Calculated properties

At the r²SCAN+rVV10 level, tetragonal (P42/nmc) ZrO2 with Al on 6.25% of the cation sites and Ta on 6.25% of the cation sites (stress-free, one quasi-random Zr28Al2Ta2O64 cell) (remark: the tetragonal cell is distorted, and is tetragonal only on average; the cell is held, and may deform if free) shows a mean Born effective charge on Al atoms of 3.27 e, a mean Born effective charge on Zr atoms of 5.39 e, a mean Born effective charge on Ta atoms of 6.31 e and a mean Born effective charge on O atoms of -2.66 e.